| compound | system | theory | remark | result |
|---|---|---|---|---|
| ferroelectric orthorhombic HfO₂ | Ta-La pair (Ta_Hf–La_Hf), charge -1, spin 1/2, about C1 symmetry, nucleus: La with 8 O at 2.21 to 2.89 Å, part of the defect, 3.57 Å from the atom with the most spin | HSE06 hybrid DFT | hardly checked against measurements for such a metal; the electron may be partly the host's own; the isotropic part lacks core polarization | A_iso(¹³⁹La) -9.08 MHz; anisotropic HF constant b of ¹³⁹La (defined by A∥ = a + 2b) 0.98 MHz |
| bare W(110) | W atom (in Cl4W; bonded to 4 Cl, and to 4 W of the surface) of reacted WCl6 (split into Cl4W (on W) and 2 × Cl (on W)), coverage 0.88 per nm² | PBEsol ΔSCF on r2SCAN+rVV10 geometries | its lab check passed, but had no case like this; other products may be lower; less sure for a transition metal in a compound | W 4f7/2 binding energy (referenced to the Fermi level, calibrated to one measured line) 31.66 eV; W 4f7/2 CLS relative to the substrate component 0.26 eV |